{"formula": "CoSi2Y", "sg": "No. 63", "case": "monocrystalline with (001) top facet, current flow in the plane of that facet and normal to [100], zero surface specularity", "xc": "r²SCAN + a Boltzmann size-effect model", "remark": "not checked against measurements; its bulk resistivity comes from a calculation that missed its lab check", "line resistivity at 295 K (5 nm CD, aspect ratio 1) [μΩ-cm]": 160, "line resistivity at 295 K (10 nm CD, aspect ratio 1) [μΩ-cm]": 115, "line resistivity at 295 K (20 nm CD, aspect ratio 1) [μΩ-cm]": 93.3}
{"formula": "GaPtSc", "sg": "No. 62", "case": "orientation-averaged, single crystal, diffuse surface scattering (p = 0)", "xc": "PBEsol + a Boltzmann size-effect model", "remark": "not checked against measurements; its bulk resistivity comes from a calculation that missed its lab check", "line resistivity at 295 K (5 nm CD, aspect ratio 1) [μΩ-cm]": 63.2, "line resistivity at 295 K (10 nm CD, aspect ratio 1) [μΩ-cm]": 46.8, "line resistivity at 295 K (20 nm CD, aspect ratio 1) [μΩ-cm]": 38.7, "line resistivity at 295 K (50 nm CD, aspect ratio 1) [μΩ-cm]": 34.1}
{"formula": "LiRh3", "sg": "No. 44", "case": "monocrystalline with (110) top facet, current flow in the plane of that facet and normal to [001], zero surface specularity", "xc": "r²SCAN + a Boltzmann size-effect model", "remark": "not checked against measurements; its bulk resistivity comes from a calculation that missed its lab check", "line resistivity at 295 K (5 nm CD, aspect ratio 1) [μΩ-cm]": 35.5, "line resistivity at 295 K (10 nm CD, aspect ratio 1) [μΩ-cm]": 26.4, "line resistivity at 295 K (20 nm CD, aspect ratio 1) [μΩ-cm]": 21.8}
{"formula": "CaNiIn4", "sg": "Cmcm", "case": "(011) top surface, current in that plane and perpendicular to [100], single crystal with fully diffuse surfaces", "xc": "r²SCAN + a Boltzmann size-effect model", "remark": "not checked against measurements; its bulk resistivity comes from a calculation that missed its lab check", "line resistivity at 295 K (5 nm CD, aspect ratio 1) [μΩ-cm]": 65.2, "line resistivity at 295 K (10 nm CD, aspect ratio 1) [μΩ-cm]": 42.2, "line resistivity at 295 K (20 nm CD, aspect ratio 1) [μΩ-cm]": 30.7}
{"formula": "LiIr3", "sg": "Imm2", "case": "(100) top surface, current in that plane and perpendicular to [001], single crystal with fully diffuse surfaces", "xc": "r²SCAN + a Boltzmann size-effect model", "remark": "not checked against measurements; its bulk resistivity comes from a calculation that missed its lab check", "line resistivity at 295 K (5 nm CD, aspect ratio 1) [μΩ-cm]": 42.6, "line resistivity at 295 K (10 nm CD, aspect ratio 1) [μΩ-cm]": 32.9, "line resistivity at 295 K (20 nm CD, aspect ratio 1) [μΩ-cm]": 27.8}